monoclinic HfO$_2$(010) with molybdenum(110) top and bottom electrodes, Mo atom (bonded to 2 O at 2.16 to 2.27 Å and 9 Mo at 2.66 to 3.24 Å; bonded to the added O; in the electrode's outer plane) at interstitial O (1.5 Å outside the electrode's outer plane) in a stack
functional: PBEsol ΔSCF on r²SCAN geometries
remark: atoms' shifts narrowly missed their lab check; one small model of the interface
Mo 3d5/2 core-electron binding energy (CEBE) from the Fermi level, with one-line calibration to experiment: 228.38 eV
Mo 3d BE shift vs. the mean BE inside the defect-free electrode: 0.20 eV
Mo 3d binding energy shift due to initial-state effects, relative to the line averaged over the electrode interior before the defect is introduced: 0.34 eV
ΔE$_B$(Mo 3d), final-state component, with zero at the mean line inside the electrode of the defect-free stack: -0.14 eV

adsorbate-free Mo(110), surface Mo atom (bonded to H and 10 Mo, and to C of the adsorbate; level with the adsorbate-free surface's top heavy atom; one of 2 alike) beside intact adsorbed (2,4-dimethylpentadienyl)(ethylcyclopentadienyl)ruthenium, coverage 0.89 × 10¹⁴ cm⁻²
functional: RPBE ΔSCF on r²SCAN+rVV10 geometries
remark: its lab check passed, but had no case like this; partly dissociated, with a bond stretched by over 18%
E$_B$(Mo 3d5/2) (E$_F$ = 0, calibrated to one experimental line): 227.76 eV
Mo 3d5/2 chemical shift referenced to the substrate's own Mo 3d5/2 line: -0.13 eV

adsorbate-free W(110), Mo atom (in C12H30MoN4; bonded to 4 N, and to W of the surface) of reacted Mo(NtBu)2(NMe2)2 (split into C10H24MoN3 (on W) and C2H6N (on W)), coverage 0.67 × 10¹⁴ cm⁻²
functional: r²SCAN ΔSCF on r²SCAN+rVV10 geometries
remark: its lab check passed, but had no case like this; its calibration, in a metal, may not carry over; other products may be lower; less sure for a transition metal in a compound
E$_B$(Mo 3d5/2) (E$_F$ = 0, calibrated to one experimental line): 228.44 eV

bare Si(100) p(2×2) surface with tilted dimers, Mo atom (in Cl3Mo; bonded to 3 Cl, and to 3 Si of the surface) of reacted MoCl5 (split into Cl3Mo (on Si) and 2 × Cl (on Si)), coverage 0.85 × 10¹⁴ cm⁻²
functional: HSE06 ΔSCF on r²SCAN+rVV10 geometries
remark: its lab check passed, but had no case like this; its calibration, in a metal, may not carry over; other products may be lower; about the mean of a spin-split line; less sure for a transition metal in a compound
E$_B$(Mo 3d5/2) (adsorbate-free surface E$_{vac}$ = 0, calibrated to one experimental line): 233.57 eV

bare θ-TaN(0001), ending in Ta, Mo atom (in ClMo; bonded to Cl, and to 3 Ta of the surface) of reacted MoO2Cl2 (split into ClMo (on Ta), 2 × O (on Ta) and Cl (on Ta)), coverage 1.12 × 10¹⁴ cm⁻²
functional: RPBE ΔSCF on r²SCAN+rVV10 geometries
remark: its lab check passed, but had no case like this; the surface is metastable, as it has a lower form; its calibration, in a metal, may not carry over; other products may be lower; less sure for a transition metal in a compound
E$_B$(Mo 3d5/2) (E$_F$ = 0, calibrated to one experimental line): 227.01 eV

bare GaN(10-10), Mo atom (bonded to 6 F, and to N of the surface) of intact adsorbed MoF6, coverage 1.01 per nm²
functional: HSE06 ΔSCF on r²SCAN+rVV10 geometries
remark: its lab check passed, but had no case like this; its calibration, in a metal, may not carry over; less sure, as electrons probably drifted into a level that the hole pulls down; functionals disagree widely; less sure for a transition metal in a compound
E$_B$(Mo 3d5/2) (adsorbate-free surface E$_{vac}$ = 0, calibrated to one experimental line): 239.00 eV

bare (110) face of GaAs, Mo atom (bonded to 6 F, and to As of the surface) of intact adsorbed MoF6, coverage 0.74 × 10¹⁴ cm⁻²
functional: r²SCAN ΔSCF on r²SCAN+rVV10 geometries
remark: its lab check passed, but had no case like this; its calibration, in a metal, may not carry over; less sure, as electrons probably drifted into a level that the hole pulls down; functionals disagree widely; less sure for a transition metal in a compound
E$_B$(Mo 3d5/2) (adsorbate-free surface E$_{vac}$ = 0, calibrated to one experimental line): 237.63 eV

(001)-oriented monoclinic HfO$_2$ after surface hydroxylation (7.6 × 10¹⁴ OH/cm² in bridging sites), Mo atom (in MoO2; bonded to 2 O, and to 3 O of the surface) of the adsorbed product of the step O-H* + O-MoO2Cl* → (O)2MoO2* + HCl (earlier: MoO2Cl2 binds at O-H and loses Cl as HCl), coverage 0.95 × 10¹⁴ cm⁻²
functional: PBEsol ΔSCF on r²SCAN+rVV10 geometries
remark: its lab check passed, but had no case like this; its calibration, in a metal, may not carry over; the product may have lower forms; less sure, as electrons probably drifted into a level that the hole pulls down; functionals disagree widely; less sure for a transition metal in a compound
E$_B$(Mo 3d5/2) (adsorbate-free surface E$_{vac}$ = 0, calibrated to one experimental line): 236.94 eV